Calculated properties

Formula, System, Functional, Remark, "ΔEIS vs. neutral dangling bond, gas-phase H2 and a hole at the 4H-SiC valence band maximum [eV]"
O dangling bond (backed by one Si) near the interface of SiO2 on the polar faces of 4H-SiC, "3.3 Å into the amorphous SiO2 from interface 1, the Si face, (0001), of 4H-SiC against SiO2, total charge +1, reaction: O-H + H in a bond of the channel → bare O + H2", DFT (r2SCAN), one path at one site in one model; the bonds that change differ from those named; an end point may not be fully relaxed; the path dips below its start; not checked against measurements, -2.85